Calculated properties

formula, symmetry, method, remark, enthalpy of formation [eV/atom], lab value
SrGaP, P3m1, PBEsol, -, -0.7, -
Hf-Pb compound HfPb2, "P4/nmm, tetragonal", HSE06, -, 0.2, -
silver magnesium indium oxide AgMg2InO4, "I-42m, tetragonal", SCAN+rVV10, -, -2.0, -
Pd-Ag-Sn compound PdAg2Sn4, "R-3m, rhombohedral", r²SCAN+rVV10, -, -0.1, -
In7P4Sb3, "R3m, rhombohedral", BEEF-vdW, -, -0.1, -
calcium palladium aluminum silicide CaPdAlSi2, "I-4m2, tetragonal", r²SCAN+SOC, -, -0.7, -
HgIn2Te2Se2, P2, mBEEF, -, -0.4, -
Td-tungsten diselenide, -, HSE06+D3(BJ), doubtful: it includes the strain energy of another functional's geometry, -0.5, "WSe2 (P63/mmc): formation enthalpy -190.2 kJ/mol (298.15 K, third-law evaluation of vapour pressures at 1173-1423 K, uncertainty 10 kJ/mol, Knudsen effusion)"
magnesium cadmium mercury selenide MgCdHgSe3, "P3m1, trigonal", PET-OMat-S (machine-learned potential), -, -0.7, -
Sr-Rh-Zn compound SrRhZn, "Imma, orthorhombic", PBEsol, -, -0.3, -
barium lead platinum oxide BaPbPtO3, "C2/m, monoclinic", r²SCAN+rVV10, -, -1.6, -
YMo2Si2C, "P4/mmm, tetragonal", PBEsol+SOC, -, -0.5, -
Sc2SeS2, Fdd2, PET-MAD-S 1.6 (machine-learned potential), -, -2.1, -
Mg2CdZnSe4, P-4m2, LDA, -, -0.9, -
Sr-Sc-Pt-Ga compound SrScPt2Ga2, "P-3m1, trigonal", HSE06, doubtful: it includes the strain energy of another functional's geometry, -1.1, -
Sc-Ru-Ir compound Sc2RuIr, "P4/mmm, tetragonal", r2SCAN, -, -0.9, -
Sc4As3Se, "Cmmm, orthorhombic", LAK, doubtful: it includes the strain energy of another functional's geometry, -1.5, -
Ti4GaC2As, "P-6m2, hexagonal", LDA, doubtful: it includes the strain energy of another functional's geometry, -0.9, -
Y-Zn-Ga compound Y2ZnGa3, "P3m1, trigonal", PET-OMAD-S (machine-learned potential), -, -0.7, -
Nb6RuSn, Pm-3, LDA, -, -0.2, -
BaAg2SiSe3S, Cm, HSE06, -, -1.0, -
K2CdGeS4, I-4, HSE06, -, -0.9, -
Sr-Zr-Ag-Zn compound SrZrAg2Zn2, "P-3m1, trigonal", LDA, -, -0.2, -
potassium cadmium phosphide KCdP, "P-6m2, hexagonal", RPA@r²SCAN, -, -0.4, -